DFT results

r2SCAN on HSE06 geometries predicts that interstitial fluorine neighboring an arsenic atom occupying a silicon lattice site in alpha-quartz SiO2 (charge -1, spin 1/2, about C1 symmetry, nucleus: O with 1 Si at 1.60 Å and 1 As at 1.84 Å, 1.84 Å from the atom with the most spin) (remark: this charge is never the stable one; in a test radical the isotropic part was over 25% off the all-electron value) has an a_iso(¹⁷O) of -115 MHz and an anisotropic ¹⁷O hyperfine coupling constant b (A∥ = a + 2b) of -22.3 MHz.

HSE06 hybrid DFT predicts that an antimony atom occupying an aluminum lattice site in alpha-Al2O3 (R-3c) (charge -3, spin 1/2, about C1 symmetry, nucleus: O with 3 Al at 1.77 to 1.92 Å and 1 Sb at 2.12 Å, 2.12 Å from the atom with the most spin) (remark: this charge is never the stable one) has an a_iso(¹⁷O) of -22.5 MHz, an anisotropic ¹⁷O hyperfine coupling constant b (A∥ = a + 2b) of -6.72 MHz, a C_Q(¹⁷O) of -2.16 MHz, an EFG asymmetry parameter η of 0.39, an atomic spin population (Voronoi partitioning) of 0.050 electrons and a s-orbital spin population in the atom's PAW sphere of 0.003 electrons.